Calculated properties

Calculations on an As-for-Si substitution adjacent to a Ti-for-Si substitution in 4H-silicon carbide (P6_3mc) (4H polytype, charge 0, spin 1/2, on the hexagonal site of Si and the quasi-cubic site of Si, about Cs symmetry, nucleus: C with 3 Si at 1.89 to 1.91 Å and 1 As at 1.94 Å, 4.96 Å from the atom with the most spin) with HSE06 yield a ¹³C isotropic hyperfine parameter a_iso of 9.64 MHz, a b(¹³C) (where A∥ = a + 2b) of 1.60 MHz, a Voronoi spin population of the atom of 0.016 electrons, a PAW-sphere s spin population of the atom of 0.002 electrons and a p-orbital spin population in the atom's PAW sphere of 0.008 electrons.
Calculations on As on C's site next to interstitial C in C (Fd-3m) (charge 0, spin 1/2, about Cs symmetry, nucleus: C with 3 C at 1.33 to 1.45 Å and 1 As at 2.01 Å, part of the defect, 1.33 Å from the atom with the most spin) with PBEsol on HSE06 geometries (remark: its atoms moved far from the named sites) yield a ¹³C isotropic hyperfine parameter a_iso of -19.1 MHz, a b(¹³C) (where A∥ = a + 2b) of -2.32 MHz and a Voronoi spin population of the atom of 0.009 electrons.